DFT results

HSE06 hybrid DFT gives CsCl-type RhMg (No. 221) (remark: not checked against measurements) a Fermi surface area (both spin channels included) of 38.9 Å⁻², a ⟨v$_F$⟩ of 9.73 ×10⁵ m/s and an electronic density of states at the Fermi energy, N(E$_F$) of 0.371 states/(eV atom).

RPBE predicts that Cu2As (P4/nmm) (remark: not checked against measurements) has a Fermi surface area (both spin channels included) of 28.9 Å⁻², a ⟨v$_F$⟩ of 7.80 ×10⁵ m/s and an electronic density of states at the Fermi energy, N(E$_F$) of 0.362 states/(eV atom).

TASK predicts that Cu$_4$MgY (No. 216) (remark: not checked against measurements) has a Fermi surface area (both spin channels included) of 22.5 Å⁻², a ⟨v$_F$⟩ of 6.33 ×10⁵ m/s and an electronic density of states at the Fermi energy, N(E$_F$) of 0.359 states/(eV atom).

LAK gives B2 AlPd (remark: not checked against measurements) a Fermi surface area (both spin channels included) of 37.7 Å⁻², a ⟨v$_F$⟩ of 11.4 ×10⁵ m/s and an electronic density of states at the Fermi energy, N(E$_F$) of 0.295 states/(eV atom).

LAK predicts that PtMo (No. 51) (remark: not checked against measurements) has a Fermi surface area (both spin channels included) of 28.7 Å⁻², a ⟨v$_F$⟩ of 6.06 ×10⁵ m/s and an electronic density of states at the Fermi energy, N(E$_F$) of 0.524 states/(eV atom).

RPBE gives C15 CaAl$_2$ (remark: not checked against measurements) a Fermi surface area (both spin channels included) of 26.4 Å⁻², a ⟨v$_F$⟩ of 8.24 ×10⁵ m/s and an electronic density of states at the Fermi energy, N(E$_F$) of 0.452 states/(eV atom).

r2SCAN with spin–orbit coupling gives Cu$_2$CaGe$_2$ (No. 139) (remark: not checked against measurements) a Fermi surface area (both spin channels included) of 24.4 Å⁻², a ⟨v$_F$⟩ of 9.15 ×10⁵ m/s and an electronic density of states at the Fermi energy, N(E$_F$) of 0.291 states/(eV atom).

DFT (PBEsol) predicts that CrB-type niobium monoboride (No. 63) (remark: not checked against measurements) has a Fermi surface area (both spin channels included) of 21.9 Å⁻², a ⟨v$_F$⟩ of 6.79 ×10⁵ m/s and an electronic density of states at the Fermi energy, N(E$_F$) of 0.237 states/(eV atom).

r2SCAN meta-GGA gives Pt$_2$LuSi$_2$ (No. 139) (remark: not checked against measurements; the lattice has imaginary phonons at 295 K in one or more functionals) a Fermi surface area (both spin channels included) of 27.2 Å⁻², a ⟨v$_F$⟩ of 6.18 ×10⁵ m/s and an electronic density of states at the Fermi energy, N(E$_F$) of 0.510 states/(eV atom).

DFT (PBEsol) predicts that bcc vanadium (remark: not checked against measurements) has a Fermi surface area (both spin channels included) of 90.6 Å⁻², a ⟨v$_F$⟩ of 4.88 ×10⁵ m/s and an electronic density of states at the Fermi energy, N(E$_F$) of 1.71 states/(eV atom).

DFT (PBEsol) gives B2 MgAu (Pm-3m) (remark: not checked against measurements) a Fermi surface area (both spin channels included) of 35.2 Å⁻², a ⟨v$_F$⟩ of 13.9 ×10⁵ m/s and an electronic density of states at the Fermi energy, N(E$_F$) of 0.277 states/(eV atom).

HSE06 hybrid DFT predicts that SrCu2Si2 (I4/mmm) (remark: not checked against measurements) has a Fermi surface area (both spin channels included) of 24.5 Å⁻², a ⟨v$_F$⟩ of 9.88 ×10⁵ m/s and an electronic density of states at the Fermi energy, N(E$_F$) of 0.269 states/(eV atom).

TASK predicts that tungsten aluminum boride MAB phase (remark: not checked against measurements) has a Fermi surface area (both spin channels included) of 12.9 Å⁻², a ⟨v$_F$⟩ of 5.94 ×10⁵ m/s and an electronic density of states at the Fermi energy, N(E$_F$) of 0.176 states/(eV atom).

r2SCAN with spin–orbit coupling predicts that Co$_2$YB$_2$ (No. 139) (remark: not checked against measurements) has a Fermi surface area (both spin channels included) of 21.3 Å⁻², a ⟨v$_F$⟩ of 5.50 ×10⁵ m/s and an electronic density of states at the Fermi energy, N(E$_F$) of 0.294 states/(eV atom).

DFT (PBEsol) predicts that Au$_2$Y (No. 139) (remark: not checked against measurements) has a Fermi surface area (both spin channels included) of 19.7 Å⁻², a ⟨v$_F$⟩ of 7.50 ×10⁵ m/s and an electronic density of states at the Fermi energy, N(E$_F$) of 0.363 states/(eV atom).

LAK gives Hf$_2$Si (dihafnium silicide) (No. 140) (remark: not checked against measurements) a Fermi surface area (both spin channels included) of 14.4 Å⁻², a ⟨v$_F$⟩ of 5.74 ×10⁵ m/s and an electronic density of states at the Fermi energy, N(E$_F$) of 0.347 states/(eV atom).

TASK gives LuPd2Si2 (I4/mmm) (remark: not checked against measurements) a Fermi surface area (both spin channels included) of 27.6 Å⁻², a ⟨v$_F$⟩ of 7.77 ×10⁵ m/s and an electronic density of states at the Fermi energy, N(E$_F$) of 0.374 states/(eV atom).

TASK gives beta-calcium (remark: not checked against measurements; the lattice has imaginary phonons at 295 K in one or more functionals) a Fermi surface area (both spin channels included) of 25.8 Å⁻², a ⟨v$_F$⟩ of 6.76 ×10⁵ m/s and an electronic density of states at the Fermi energy, N(E$_F$) of 1.15 states/(eV atom).

TASK gives FeB-type titanium monosilicide (remark: not checked against measurements) a Fermi surface area (both spin channels included) of 9.61 Å⁻², a ⟨v$_F$⟩ of 4.15 ×10⁵ m/s and an electronic density of states at the Fermi energy, N(E$_F$) of 0.220 states/(eV atom).

RPBE predicts that Zn$_2$AuAg (No. 225) (remark: not checked against measurements) has a Fermi surface area (both spin channels included) of 34.6 Å⁻², a ⟨v$_F$⟩ of 14.1 ×10⁵ m/s and an electronic density of states at the Fermi energy, N(E$_F$) of 0.256 states/(eV atom).

LAK gives Ni$_2$HfSi$_2$ (No. 139) (remark: not checked against measurements) a Fermi surface area (both spin channels included) of 31.0 Å⁻², a ⟨v$_F$⟩ of 5.92 ×10⁵ m/s and an electronic density of states at the Fermi energy, N(E$_F$) of 0.469 states/(eV atom).

TASK predicts that Os$_2$LaSi$_2$ (No. 139) (remark: not checked against measurements) has a Fermi surface area (both spin channels included) of 19.1 Å⁻², a ⟨v$_F$⟩ of 6.19 ×10⁵ m/s and an electronic density of states at the Fermi energy, N(E$_F$) of 0.384 states/(eV atom).

RPBE gives tetragonal Mo5Si3 (I4/mcm) (remark: not checked against measurements) a Fermi surface area (both spin channels included) of 19.0 Å⁻², a ⟨v$_F$⟩ of 3.46 ×10⁵ m/s and an electronic density of states at the Fermi energy, N(E$_F$) of 0.551 states/(eV atom).

TASK gives Ti$_3$AlC$_2$ (titanium aluminum carbide 312) (No. 194) (remark: not checked against measurements) a Fermi surface area (both spin channels included) of 15.1 Å⁻², a ⟨v$_F$⟩ of 4.77 ×10⁵ m/s and an electronic density of states at the Fermi energy, N(E$_F$) of 0.273 states/(eV atom).

RPBE gives C54 titanium disilicide (a shortest, b intermediate, c longest) (remark: not checked against measurements) a Fermi surface area (both spin channels included) of 24.8 Å⁻², a ⟨v$_F$⟩ of 6.41 ×10⁵ m/s and an electronic density of states at the Fermi energy, N(E$_F$) of 0.397 states/(eV atom).

TASK gives AlB2-type vanadium diboride (No. 191) (remark: not checked against measurements) a Fermi surface area (both spin channels included) of 41.4 Å⁻², a ⟨v$_F$⟩ of 5.86 ×10⁵ m/s and an electronic density of states at the Fermi energy, N(E$_F$) of 0.384 states/(eV atom).

DFT (PBEsol) gives bcc tungsten (remark: not checked against measurements) a Fermi surface area (both spin channels included) of 38.8 Å⁻², a ⟨v$_F$⟩ of 9.83 ×10⁵ m/s and an electronic density of states at the Fermi energy, N(E$_F$) of 0.440 states/(eV atom).

r2SCAN meta-GGA predicts that AlB2-type MgB2 (P6/mmm) (remark: not checked against measurements) has a Fermi surface area (both spin channels included) of 33.0 Å⁻², a ⟨v$_F$⟩ of 9.59 ×10⁵ m/s and an electronic density of states at the Fermi energy, N(E$_F$) of 0.218 states/(eV atom).

RPBE predicts that Pd$_2$LaSi$_2$ (No. 139) (remark: not checked against measurements) has a Fermi surface area (both spin channels included) of 24.6 Å⁻², a ⟨v$_F$⟩ of 6.24 ×10⁵ m/s and an electronic density of states at the Fermi energy, N(E$_F$) of 0.497 states/(eV atom).

HSE06 hybrid DFT predicts that face-centered cubic aluminum (remark: not checked against measurements) has a Fermi surface area (both spin channels included) of 58.8 Å⁻², a ⟨v$_F$⟩ of 17.9 ×10⁵ m/s and an electronic density of states at the Fermi energy, N(E$_F$) of 0.350 states/(eV atom).

r2SCAN meta-GGA gives InAg$_2$Mg (No. 225) (remark: not checked against measurements; the lattice has imaginary phonons at 295 K in one or more functionals) a Fermi surface area (both spin channels included) of 25.2 Å⁻², a ⟨v$_F$⟩ of 14.7 ×10⁵ m/s and an electronic density of states at the Fermi energy, N(E$_F$) of 0.201 states/(eV atom).

LAK gives SnCuMg (No. 216) (remark: not checked against measurements) a Fermi surface area (both spin channels included) of 28.6 Å⁻², a ⟨v$_F$⟩ of 11.2 ×10⁵ m/s and an electronic density of states at the Fermi energy, N(E$_F$) of 0.323 states/(eV atom).